Q: What does RPBE//rev-vdW-DF2 give for the reaction BH2OC(CF3)(CHC(CF3)(O))* → BHOC(CF3)(CHC(CF3)(O))* + H* on Ir(211) (remark: the barrier may be far too high, as the path may not begin at the reactant's lowest pose)?
A: The transition-state energy relative to the gas-phase reactant is -0.13 eV.

Task: estimate the rev-vdW-DF2 result for the dissociation of adsorbed MoBr4 into adsorbed MoBr3 and Br on N-precovered Mo(110) (8.0 N atoms per nm²) (lateral cell area: 1.12 nm²) (remark: this method missed its lab check on clean surfaces' barriers; the saddle has no imaginary mode on a rigid slab; the layer rearranges into a higher form than its reference, and a lower one may exist).
Answer: transition-state energy relative to the gas-phase reactant -3.08 eV

Task: estimate the RPBE//rev-vdW-DF2 result for the dissociation of adsorbed SiH3N(CH3)2 into adsorbed SiH2N(CH3)2 and H on O-covered, Si-terminated tetragonal MoSi2(112) (12.1 O nm⁻²) (lateral cell area: 1.24 nm²) (remark: the layer has a lower arrangement that the search missed; the surface itself rearranges; may include a further rebuilding of the surface; any barrier to entering the layer is left out).
Answer: transition-state energy relative to the gas-phase reactant 0.90 eV

Task: estimate the r2SCAN+rVV10//rev-vdW-DF2 result for the reaction Ru(cod)(CO)3* → Ru(CO)3* + cod* on Ru(0001) (cod: 1,5-cyclooctadiene) (remark: the same calculation in rev-vdW-DF2 missed its lab check).
Answer: transition-state energy relative to the gas-phase reactant -2.57 eV

Q: What does RPBE//rev-vdW-DF2 give for the surface reaction CpAl(N(CH3)2)2(ads) → Al(N(CH3)2)2(ads) + Cp(ads) on Al/Co-terminated CoAl(110)?
A: The transition-state energy relative to the gas-phase reactant is -0.82 eV.

Q: What does RPBE//rev-vdW-DF2 give for the reaction Ru(CO)4* → Ru(CO)3* + CO* on Al-terminated RuAl(100) precovered with 3.7 C2H5 per nm² (lateral cell area: 1.07 nm²) (remark: the layer rearranges into a higher form than its reference, and a lower one may exist)?
A: The transition-state energy relative to the gas-phase reactant is 0.00 eV and the coverage-induced shift of the transition-state energy from its clean-surface value, both relative to the gas phase is 1.94 eV.

Q: What does RPBE//rev-vdW-DF2 give for the reaction SiH3N(C(CH3)(NCH3))(CH3)* → Me-amd* + SiH3* on Si-terminated CoSi2(111) (Me-amd: N,N'-dimethylacetamidinate)?
A: The transition-state energy relative to the gas-phase reactant is 1.31 eV.

Q: What does optB88-vdW//rev-vdW-DF2 give for the decomposition of surface-bound CH3CH(CH3)OH to surface-bound CH3C(CH3)OH and H on Rh(111) with 9.9 coadsorbed CO per nm² (lateral cell area: 1.01 nm²) (remark: the same calculation in rev-vdW-DF2 missed its lab check on clean surfaces' barriers; the barrier may be too low, as DFT didn't follow the whole path; any barrier to entering the layer is left out)?
A: The transition-state energy relative to the gas-phase reactant is -0.02 eV.

Task: estimate the rev-vdW-DF2 result for SiH2Cl2(ads) → SiHCl2(ads) + H(ads) on TiSi2(111) (C54 phase, Si termination, Br precoverage 8.8 nm⁻²) (lateral cell area: 1.36 nm²) (remark: this method missed its lab check on clean surfaces' barriers; the layer has a lower arrangement that the search missed; the surface itself rearranges; counts from the reactant's rearranged layer; the top may be too high, as its layer is in a higher form than the reactant's; the search may have missed a lower arrangement of the layer; may include a further rebuilding of the surface; the layer is metastable).
Answer: transition-state energy relative to the gas-phase reactant 1.51 eV

Task: estimate the RPBE//rev-vdW-DF2 result for transfer of one I atom from adsorbed cyclo[C(CH2CH3)(SiI3)CHCHCHCH] to the surface, giving cyclo[C(CH2CH3)(SiI2)CHCHCHCH]*, on the silicon-terminated (111) facet of NiSi2 (remark: the barrier may be too low, as DFT didn't follow the whole path).
Answer: transition-state energy relative to the gas-phase reactant 1.43 eV

Q: What does optB88-vdW//rev-vdW-DF2 give for the fragmentation of surface-bound Al(CH3)3 into surface-bound Al(CH3)2 and CH3 on NiAl(110) with Al/Ni termination and a pre-existing Ni adlayer of 22.4 atoms nm⁻² (lateral cell area: 0.94 nm²) (remark: the same calculation in rev-vdW-DF2 missed its lab check on clean surfaces' barriers; the surface itself rearranges)?
A: The transition-state energy relative to the gas-phase reactant is -2.09 eV and the coverage-induced shift of the transition-state energy from its clean-surface value, both relative to the gas phase is -1.36 eV.

Q: What does RPBE//rev-vdW-DF2 give for the reaction CH3CH2CH2CH3* → CH3CH2CH2CH2* + H* on Al/Ir-terminated IrAl(110)?
A: The transition-state energy relative to the gas-phase reactant is 1.13 eV.